First-principles data

optB88-vdW run on 3R-MoTe2 finished: lowest optical phonon at the zone centre (negative if imaginary) = 114.0 cm⁻¹
MACE-MPA-0 (machine-learned potential) run on Ga4AlBN6 in Cm, No. 8 finished: lowest optical phonon at the zone centre (negative if imaginary) = -279.9 cm⁻¹
PET-OMat-S+D3(BJ) (machine-learned potential) run on ordered ZnS0.5Se0.5 in P3m1, No. 156, under 1 GPa pressure finished: lowest optical phonon at the zone centre (negative if imaginary) = 42.65 cm⁻¹
r²SCAN run on SrLaAlO4 in I4mm, No. 107 finished: lowest optical phonon at the zone centre (negative if imaginary) = 120.8 cm⁻¹